Computed values

Calculations on MoP (P-6m2) (WC-type structure, in tension along [10-10], other stresses relaxed) with r²SCAN yield an ε_trans along [1̄21̄0] at ε_axial = +1% of -0.2 %, an ε_trans along [1̄21̄0] at ε_axial = +2.5% of -0.6 %, an ε_trans along [1̄21̄0] at ε_axial = +5% of -1.0 %, an ε_trans along [1̄21̄0] at ε_axial = +7.5% of -1.5 %, an ε_trans along [1̄21̄0] at ε_axial = +10% of -1.9 % and an ε_trans along [1̄21̄0] at ε_axial = +12.5% of -2.3 %.
Calculations on an ordered alloy with P on 1 of 4 As sites in GaAs (F-43m) (neutral Ga4As3P cell of symmetry P-43m, in tension along [111], other stresses relaxed) with r²SCAN yield a transverse strain perpendicular to the loading direction and to [11̄0] at 1% tensile strain of -0.2 %, a transverse strain perpendicular to the loading direction and to [11̄0] at 2.5% tensile strain of -0.4 %, a transverse strain perpendicular to the loading direction and to [11̄0] at 5% tensile strain of -0.8 %, a transverse strain perpendicular to the loading direction and to [11̄0] at 7.5% tensile strain of -1.0 %, a transverse strain perpendicular to the loading direction and to [11̄0] at 10% tensile strain of -1.2 % and a transverse strain perpendicular to the loading direction and to [11̄0] at 12.5% tensile strain of -1.3 %.
With r²SCAN, we obtain for an ordered alloy with Be on 1 of 16 Si sites in Si (Fd-3m) (neutral Si15Be cell of symmetry F-43m, in tension along [111], other stresses relaxed) a transverse strain perpendicular to the loading direction and to [11̄0] at 1% tensile strain of -0.2 %, a transverse strain perpendicular to the loading direction and to [11̄0] at 2.5% tensile strain of -0.6 %, a transverse strain perpendicular to the loading direction and to [11̄0] at 5% tensile strain of -1.3 %, a transverse strain perpendicular to the loading direction and to [11̄0] at 7.5% tensile strain of -1.8 %, a transverse strain perpendicular to the loading direction and to [11̄0] at 10% tensile strain of -2.1 % and a transverse strain perpendicular to the loading direction and to [11̄0] at 12.5% tensile strain of -2.4 %.
With r²SCAN, we obtain for platinum dialuminide (Fm3̄m) (fluorite-type structure, in tension along [111], other stresses relaxed) a transverse strain perpendicular to the loading direction and to [11̄0] at 15% tensile strain of -5.2 %.
Calculations on aluminium nitride (P6₃mc) (wurtzite structure, under a constant hydrostatic tension of 2 GPa, in tension along [0001], other stresses relaxed, stress and strain counted from the hydrostatic state) with r²SCAN yield a transverse strain perpendicular to the loading direction and to [21̄1̄0] at 1% tensile strain of -0.2 %, a transverse strain perpendicular to the loading direction and to [21̄1̄0] at 2.5% tensile strain of -0.4 %, a transverse strain perpendicular to the loading direction and to [21̄1̄0] at 5% tensile strain of -0.7 %, a transverse strain perpendicular to the loading direction and to [21̄1̄0] at 7.5% tensile strain of -1.0 %, a transverse strain perpendicular to the loading direction and to [21̄1̄0] at 10% tensile strain of -1.1 % and a transverse strain perpendicular to the loading direction and to [21̄1̄0] at 12.5% tensile strain of -1.2 %.
With r²SCAN, we obtain for carborundum (P6₃mc) (4H polytype, in tension along [2-1-13], other stresses relaxed) a transverse strain perpendicular to the loading direction and to [011̄0] at 15% tensile strain of -1.9 %, a transverse strain perpendicular to the loading direction and to [011̄0] at 16.5% tensile strain of -2.0 %, a transverse strain perpendicular to the loading direction and to [011̄0] at 17.5% tensile strain of -2.1 %, a transverse strain perpendicular to the loading direction and to [011̄0] at 18.8% tensile strain of -2.1 % and a transverse strain perpendicular to the loading direction and to [011̄0] at 20% tensile strain of -2.0 %.
With r²SCAN, we obtain for iridium (Fm3̄m) (in compression along [110], other stresses relaxed) (remark: past the first instability in r2SCAN) a strain perpendicular to both the compression axis and [001] at 12% axial shortening of 1.3 %, a strain perpendicular to both the compression axis and [001] at 14% axial shortening of 1.6 %, a strain perpendicular to both the compression axis and [001] at 16% axial shortening of 1.6 %, a strain perpendicular to both the compression axis and [001] at 17.4% axial shortening of 1.6 %, a strain perpendicular to both the compression axis and [001] at 18% axial shortening of 1.9 % and a strain perpendicular to both the compression axis and [001] at 18.5% axial shortening of 2.2 %.
With r²SCAN, we obtain for tantalum(III) nitride (P6̄m2) (WC-type structure, in compression along [0001], other stresses relaxed) a strain perpendicular to both the compression axis and [21̄1̄0] at 0.8% axial shortening of 0.1 %, a strain perpendicular to both the compression axis and [21̄1̄0] at 2% axial shortening of 0.3 %, a strain perpendicular to both the compression axis and [21̄1̄0] at 4% axial shortening of 0.8 %, a strain perpendicular to both the compression axis and [21̄1̄0] at 6% axial shortening of 1.2 %, a strain perpendicular to both the compression axis and [21̄1̄0] at 8% axial shortening of 1.6 % and a strain perpendicular to both the compression axis and [21̄1̄0] at 10% axial shortening of 2.1 %.